Calculated properties

Within HSE06, TiTa4W5 (110) (P4/mmm) (6.8 Å film) (remark: doubtful: it includes the strain energy of another functional's geometry) is found to have an E_surf of 3.12 J m-2.
Ru5Ni3 (11-20) (P-6m2) (5.3 Å film) was studied in GGA-PBEsol, where its E_surf equals 3.28 J m-2.
Within GGA-PBEsol, CuZrF6 (100) (C2/m) (8.6 Å film) is found to have an E_surf of 0.55 J m-2.
Within EAM (force field), CoPdNi3 (11-20) (R3m) (6.3 Å film) is found to have an E_surf of 1.88 J m-2.
rock-salt RuH (110) (5.6 Å film) was studied in PET-MAD-S 1.6 (machine-learned potential), where its E_surf equals 2.66 J m-2.
Within r2SCAN+D3(BJ), the (001) surface of aragonite CaCO3 (Pnma) (15.9 Å film) is found to have an E_surf of 0.87 J m-2. As measured, CaCO3 (R-3c) has a surface energy of 0.23 J/m² (experimental).
Within PET-OMat-S (machine-learned potential), Sn4GeTe5 (100) (I4) (4.9 Å film) is found to have an E_surf of 0.22 J m-2.
Within WC, Pd6Zn2B (111) (Fm-3m) (9.1 Å film) (remark: doubtful: it includes the strain energy of another functional's geometry) is found to have an E_surf of 1.64 J m-2.